rhombohedral Ti3HfCN3 in R3m, #160, Bi substitutional on Hf, 1 out of 4; r2SCAN meta-GGA; D(E) averaged from about 0.4 eV below to about 0.4 eV above EF: 0.346 states/eV per atom
MgCu2-type ScAl2, Hf substitutional on Sc, 1 out of 8; r²SCAN+SOC; D(E) averaged from about 0.4 eV below to about 0.4 eV above EF: 0.463 states/eV per atom
orthorhombic Sc2Ta2GaAs in F222, #22, neutral Ga-on-As antisite, 36-atom host supercell; DFT (PBEsol); D(E) averaged from about 0.4 eV below to about 0.4 eV above EF: 0.567 states/eV per atom
tetragonal Ge2SiC in P-4m2, #115, Al substitutional on Ge, 1 out of 16; r2SCAN meta-GGA; D(E) averaged from about 0.4 eV below to about 0.4 eV above EF: 0.113 states/eV per atom
monoclinic WMo2 in C2/m, #12, Pb substitutional on Mo (next to 4 Mo and 4 W), dopant: Pb, 25%; PBE+rVV10L; D(E) averaged from about 0.4 eV below to about 0.4 eV above EF: 0.629 states/eV per atom
HfTaNbC3 in P3m1; r²SCAN+rVV10; D(E) averaged from about 0.4 eV below to about 0.4 eV above EF: 0.273 states/eV per atom
tetragonal TaMoN in P4/nmm, #129, W substitutional on Ta, dopant: W, 25%; revPBE; D(E) averaged from about 0.4 eV below to about 0.4 eV above EF: 0.319 states/eV per atom
hexagonal Ag6GaSn in P-6m2, #187; DFT (PBEsol); D(E) averaged from about 0.4 eV below to about 0.4 eV above EF: 0.301 states/eV per atom